Computed values

We ran non-SCC DFTB (tight binding) on quartz (SiO$_2$) in P3$_2$21 and found that its energy relative to the P6422 phase is -3.51 meV/atom.
When Bi5 Sn1 in P$\bar{6}$2m is calculated with GGA-PBE, the V/N is 31.9 Å³/atom.
We ran HSE06@PBE on Li2 Nb1 O6 Ta1 in R$\bar{3}$ and found that its computed smallest direct gap is 4.942 eV.
We ran PBE+D4 on a two-dimensional structure of Ga1 Te1 and found that its IP is 5.33 eV.